Mn3Co6Ge2P (space group Immm) | r2SCAN | largest atomic moment: 3.25 μB | magnetisation: 1.38 T | size of the spin polarisation at Fermi level: 100 % | lead of parallel spins over the best other order: 131 meV per magnetic atom
SnZr2O2 (space group I4/mmm), (105) surface | r2SCAN | surface energy: 1.13 J/m2